Calculated properties

Compound	System	Functional	Remark	Rh Bader charge (ground state) [e]	Bader charge on Rh in the core-hole state, including the charge of the hole [e]
clean Rh(111)	surface Rh atom (bonded to 9 Rh, and to O and C of the adsorbate; level with the adsorbate-free surface's top heavy atom) beside the adsorbed product of the step CoCp(CO)2 → Co(C5H5)(CO)* + CO*, surface coverage 1.01 nm⁻²	r2SCAN on r2SCAN+rVV10 geometries	the product may have lower forms	0.15	0.01